DFT results

- Ca₇IrN₆ (space group Ibam): r2SCAN mean force-constant self-term for Ca 124 N/m, mean force-constant self-term for Ir 329 N/m, mean force-constant self-term for N 145 N/m
- BaPt (space group P6₃/mmc): PBEsol with spin–orbit coupling phonon cutoff energy 19 meV